C* on I-precovered, Al/Co-terminated CoAl(110) (3.3 I/nm²), surface cell area 0.91 nm² by optB88-vdW//rev-vdW-DF2 (remark: the same calculation in rev-vdW-DF2 missed its lab check on clean surfaces) -> formation energy (reference species: CH4(g), H2(g)) 1.62 eV, coverage-induced change in adsorption energy from the clean surface (positive if weaker) 0.10 eV
P adatom on Au(100) by RPBE (remark: the same calculation in r2SCAN+rVV10 missed its lab check on barriers) -> ΔE_hop, easy direction 0.877 eV
amorphous In-Zn oxide (In:Zn = 2:1), O atom (bonded to 4 In at 2.07 to 2.33 Å), defect-free, quenched sample 6 by HSE06 on r2SCAN geometries (remark: such values missed their lab check; a learned potential made the glass) -> NQCC C_Q for ¹⁷O -2.81 MHz
hydroxylated α-cristobalite SiO2(101) with 4.9 single silanols per nm², reaction O-SbBr2* + H2O → O-SbBr(OH)* + HBr (co-reactant's ligand exchange; following O-H* + SbBr3 → O-SbBr2* + HBr; the grafted Sb is bonded to one O of the surface), 1.63 nm² surface cell by r2SCAN+rVV10 -> transition-state Bader charge of the reacting Sb atom 1.84 e, transition-state Bader charge of the reacting Br atom -0.35 e
single bismuth adatom at an A-type step, with its square microfacet, on Rh(111) by transition-state theory on RPBE with PBEsol's prefactor (remark: the same calculation in r2SCAN+rVV10 missed its lab check on barriers) -> k_hop,down per path (T = 25 °C) 31000 s⁻¹, k_hop,down per path (T = 100 °C) 1.1e+06 s⁻¹, k_hop,down per path (T = 250 °C) 5.9e+07 s⁻¹, k_hop,down per path (T = 400 °C) 5.4e+08 s⁻¹
one chlorine atom introduced into the amorphous Al60Ti40 structure, in one cell, at the most stable site, with nearby atoms Ti 2.31, Ti 2.36, Ti 2.40, Ti 2.43, Al 2.57 Å away by r²SCAN (remark: a most stable site has a host atom moved to another place, and a lower one may have been missed; a learned potential made the glass) -> Bader atomic charge q(Cl) -1.10 e, approximate partial molar volume of chlorine (per atom) 16.6 Å³, ΔM_cell on adding Cl 1.11 μB, maximum atomic displacement in the host (occurring for Ti) 4.51 Å
SrF2(111), top Sr atom (originally bonded to 7 F) carrying 1 PEt3, 1.29 nm² cell by r2SCAN+rVV10 -> Sr Bader charge 1.70 e, total Bader charge of the ligands 0.04 e, outward displacement Δz of the strontium atom 0.07 Å, shortest bond length between the Sr atom and the surface 2.51 Å, N_b(Sr–surface), remaining 7
an O vacancy near the interface of amorphous La2O3 on amorphous HfO2, 4.5 Å into the amorphous La2O3 from interface 2, at a site bonded to 4 La by HISS (remark: one site in one model; not converged with the cell's size; a lower structure may be missing; the same calculation in HSE06 missed its lab check) -> +2/+1 trap level above the valence band edge of amorphous La2O3 3.64 eV
hydroxylated α-Al2O3(1-102) (4.1 terminal OH/nm², 4.1 bridging OH/nm²), surface Al atom (bonded to 6 O; 1.6 Å below the adsorbate-free surface's top heavy atom) beside reacted H2S (split into SH (on Al) and H (on O)), 0.82 nm⁻² coverage by PBEsol ΔSCF on r2SCAN+rVV10 geometries (remark: its lab check passed, but had no case like this; other products may be lower) -> Al 2p3/2 core-level shift with respect to the substrate line 0.26 eV
Sb atom occupying an Ti site in amorphous TiN, mean across local environments, one per site by r²SCAN (remark: not checked against measurements; a learned potential made the glass; sites were chosen for an easy hop of the host's atom) -> E_m (hop into adjacent Ti vacancy) 0.48 eV
LiNbO3-type LiTaO3, Be substitutional on Li (Be_Li) by HSE -> nearest-neighbour Be–O distance, charge state +1 1.63 Å, beryllium displacement from the lattice site in the +1 charge state 0.54 Å
beta-Si3N4 in P63/m, Si on N's site next to interstitial H, on the N site with 3 Si neighbours at a mean 1.74 Å, net spin 0 μB at charge +2 and 1 μB at charge +1, in a metastable form at charge +2 by HSE06 + one-dimensional multiphonon theory (remark: one charge is never the lowest (negative U); the pair isn't bound at some charges; from an extrapolated curve; other routes probably dominate; depends on where the coupling is taken; such values missed their lab check badly, and real capture can be far faster) -> direct multiphonon electron capture cross-section at 300 K, charge state +2 2.7e-23 cm², direct multiphonon electron capture cross-section at 150 K, charge state +2 1.1e-23 cm², direct multiphonon electron capture cross-section at 450 K, charge state +2 1.1e-22 cm², direct multiphonon electron capture coefficient at 300 K for the defect in charge state +2 3.7e-16 cm³/s, activation energy of the electron capture cross-section near 300 K, charge state +2 0.07 eV
single silver adatom at an A-type step, with its square microfacet, on Os(0001) by transition-state theory on PBEsol with r2SCAN+rVV10's prefactor (remark: the same calculation in r2SCAN+rVV10 missed its lab check on barriers; only a scale, as the barrier is under 3 kT) -> on-terrace surface-diffusion hopping rate per path at 250 °C 1.1e+11 s⁻¹, on-terrace surface-diffusion hopping rate per path at 400 °C 1.9e+11 s⁻¹
Mo2C in Pbcn, No. 60, Ge substitutional on C (Ge_C) by optB86b-vdW on r2SCAN geometries (remark: not checked against measurements) -> solution energy of Ge relative to bulk Ge and diamond 4.28 eV
O vacancy near the interface of orthorhombic HfO2(100) on amorphous SiO2, distance into orthorhombic HfO2 from interface 2: 0.4 Å, site with 2 Hf bonds by HSE (remark: one site in one model) -> M_tot (spin) for charge state +1 1 μB, shortest Hf-Hf distance across the vacancy in charge state +1 3.44 Å, Hirshfeld spin population of the most spin-polarized atom, Hf, charge state +1 0.39 μB
amorphous Ga-Zn oxide (Ga:Zn = 1:5), Zn atom (bonded to 4 O; 3.49 Å from the defect) at interstitial H (charge +1; as a hydroxyl; nearest metals Zn at 2.4 Å, Zn at 2.6 Å, Zn at 3.1 Å, Ga at 3.1 Å and Zn at 3.1 Å) by LAK on r2SCAN geometries (remark: such values missed their lab check; a learned potential made the glass) -> ⁶⁷Zn C_Q 40.7 MHz
Al(CH3)3(ads) → Al(CH3)2(ads) + CH3(ads) on the Al-terminated (110) surface of Al3Ta at a N(CH3)2 precoverage of 3.6 nm⁻², surface cell area 1.4 nm² by RPBE//rev-vdW-DF2 (remark: the saddle has no imaginary mode on a rigid slab; the layer rearranges into a higher form than its reference, and a lower one may exist; the barrier may be too low, as DFT didn't follow the whole path; the saddle is mainly another motion than the bond's breaking) -> transition-state energy referenced to the vapour-phase reactant 1.81 eV
Pca2₁ HfO2 with 6.25% Gd on cation sites and 3.12% F on anion sites, zero external stress, single Hf30Gd2O62F2 SQS cell, lowest-lying free (unconstrained) switching path found, 32-f.u. cell by r2SCAN+rVV10 (remark: 4f levels left out) -> volume per cation at the transition state 33.41 Å³, calculated E_gap (at the transition state) 4.9 eV
amorphous Ga-Zn-O with Ga:Zn = 1:2, Zn atom (bonded to 4 O; 3.89 Å from the defect) at an O vacancy (charge 0; the missing O was bonded to 1 Ga and 3 Zn; nearest metals Zn at 1.4 Å, Ga at 1.7 Å, Zn at 2.5 Å, Zn at 2.7 Å and Zn at 2.8 Å) by r²SCAN (remark: such values missed their lab check; a learned potential made the glass) -> ⁶⁷Zn C_Q -19.4 MHz, EFG asymmetry parameter η 0.61
rutile SnO2 in P4_2/mnm, No. 136, N substitutional on O adjacent to a Zn substitutional on Sn (N_O–Zn_Sn), charge 0, spin 1/2, about C1 symmetry, nucleus: Sn with 6 O at 2.02 to 2.27 Å, 3.12 Å from the atom with the most spin by HSE -> local spin population from Voronoi analysis 0.011 electrons, s contribution to the site's PAW-sphere spin magnetisation 0.005 electrons, site-projected net spin of p character (PAW sphere) 0.006 electrons, d-projected spin magnetization within the atom's PAW sphere 0.005 electrons, f-projected spin magnetization within the atom's PAW sphere 0.001 electrons
H2O2 adsorbate on a clean GaAs(110) substrate, molecular adsorption, coverage 0.74 nm⁻² by r2SCAN+rVV10 (remark: at best metastable, as a reacted form is lower in r2SCAN+rVV10) -> min. d(O–Ga), adsorbate O to surface Ga 2.13 Å, largest change in O-H bond length on adsorption 0.024 Å, largest O-O bond length change, adsorbed minus free molecule -0.004 Å
zero-bias junction of w-Ga0.67Sc0.33N(0001) with Zr-terminated ZrN(111) on both sides, 8 cation planes thick, ordered alloy with zigzag chains of the rarer cation, rock-salt ZrN strained to fit the film, single domain, at the interface that the polarization points away from by r2SCAN+rVV10 (remark: not checked against measurements; an interface reacted) -> areal density of contacts between nitrogen in the film and zirconium in the electrode 31.7 per nm², minimum N(film)–Zr(electrode) interatomic distance d_min 2.42 Å, average contact length d_avg from nitrogen in the film to zirconium in the electrode 2.49 Å, areal density of contacts between gallium in the film and zirconium in the electrode 21.1 per nm², minimum Ga(film)–Zr(electrode) interatomic distance d_min 3.01 Å, average contact length d_avg from gallium in the film to zirconium in the electrode 3.02 Å
InP:Hg (F-43m, [Hg] = 1.2×10²¹ cm⁻³, 6.25% of the In sublattice), neutral dopants in a periodic supercell, lattice constants fixed at the undoped r2SCAN+rVV10 values, without SOC by LAK on r2SCAN geometries (remark: not checked against measurements) -> hole–dopant scattering potential (rms matrix element × cell volume) for states 0.76 Å⁻¹ apart and 0.25 eV from the band edge 110 eV Å³
one W atom adsorbed on the Ti(0001) slab with an applied equibiaxial tensile strain of 1.5% by transition-state theory on PBEsol (remark: not checked against measurements; functionals disagree on its spin; the prefactor is assumed, and may be tenfold off) -> hopping rate per path in the easiest direction at 25 °C 1.1e+10 s⁻¹, hopping rate per path in the easiest direction at 100 °C 4.9e+10 s⁻¹, hopping rate per path in the easiest direction at 250 °C 2.9e+11 s⁻¹
NbOI2-structured monolayer NbOBr2, ε = +2% along the M–O chain direction, halogen-bridged axis held fixed, relaxed from a polar initial structure by GGA-PBEsol (remark: not checked against measurements) -> cell length along the metal-oxygen chain axis 3.941 Å, lattice constant along the halogen-bridged axis 6.966 Å, thickness between the outermost atomic planes 4.15 Å, Δd_M–M, long minus short metal–metal distance across the halogen bridges 0.964 Å, 2D polarization (in-plane) 186 pC/m, effective charge per metal atom averaged over the polar displacement 9.4 e
ZnO:Hf (P63mc, [Hf] = 2.6×10²¹ cm⁻³, 6.25% of Zn sites), periodic dopant array, charge state q = 0, cell fixed to the undoped r2SCAN lattice, local symmetry 3m, no SOC by LAK on r2SCAN geometries (remark: not checked against measurements; another form is close in energy, and other methods may prefer it) -> E_F relative to the CB edge (undoped host, rigid bands, equal number of added electrons) 2.376 eV, g(E_F) of the undoped host in the rigid-band model at equal electron concentration 5e+21 per eV per cm³
reaction AlH(CH3)2* → Al(CH3)2* + H* on Al-terminated θ-CuAl2(001) precovered with 3.8 (Cp) per nm², surface cell area 1.83 nm² by r2SCAN+rVV10//rev-vdW-DF2 (remark: this method puts whole depositions too far uphill; the surface itself rearranges; an adsorbed state may be short-lived; the search may have missed a lower arrangement of the layer) -> ΔE_rxn (species adsorbed separately) 0.45 eV
Si₂Ge≡Si• defect at the SiO2/Si0.5Ge0.5(001) interface, Si0.5Ge0.5 pseudomorphic to Si, 0.8 Å into the Si0.5Ge0.5 from interface 2, total charge 0, reaction: Si-H + H′2 → Si-H′ + HH′ by r²SCAN (remark: one path at one site in one model; the same calculation in HSE06 missed its lab check) -> energy of the reaction's starting structure, taking the isolated uncharged passivated site plus H2 in vacuum as zero 0.26 eV, relative energy of the transition structure (zero: neutral passivated defect alone + gaseous H2) 2.60 eV, ΔE of the final state (reference: passivated site alone at q = 0 and free H2) 0.64 eV
TiSi2 in Fddd, No. 70, free-standing 1.24 nm thick (010) film, a < b < c setting, 18 atomic layers, Si-terminated on both faces with the cut 0.72 Å above the next Ti layer, ordered Cl adlayer of 4.9 atoms/nm² on the top face, 300 K, current along [100], projected onto atomic spheres by r²SCAN -> fraction of the ballistic conductance carried by layer 18 from the top (Si) 2.8 %
NiSi in Pnma, No. 62, Pt-O pair (Pt on Ni's site and O off-centre on a vacant Ni site), MnP-type, 96-site supercell, r = 2.84 Å (lattice-site spacing 2.65 Å), sharing 1 host neighbour(s), O beside 3 Si atoms by r²SCAN (remark: not checked against measurements; may include binding to the vacancy beside O; the interaction reaches far, so further shells and periodic images may matter) -> binding energy (positive for attraction) 0.099 eV
thermal ALD of Ir on Ir(211) using Ir(CH2CHCH2)3 and N2H4, doses: 10 Pa for 2 s then 100 Pa for 10 s, with 5 s purges by a mean-field microkinetic model on r2SCAN+rVV10//rev-vdW-DF2 (worse than guessing on published processes) (remark: this model missed its lab check; every site acts as a step edge in the model; the precursor already loosens a ligand as it lands; the model has no sink for the precursor's carbon, so any that stays limits growth; unlimited, CVD-like growth from an endless supply of gas, with solid C favoured) -> net growth per cycle of iridium at a deposition temperature of 100 °C 13 atoms/nm²
alpha-BeO, interstitial H atom (H_i), net magnetization 1 μB (q = 0), 0 μB (q = -1) by DD-r2SCAN + one-dimensional multiphonon theory with HSE06 coupling (remark: one charge is never the lowest (negative U); other routes probably dominate; such values missed their lab check badly, and real capture can be far faster) -> hole trapping cross-section at 300 K, direct multiphonon mechanism, trap charge -1 before capture 2.1e-21 cm²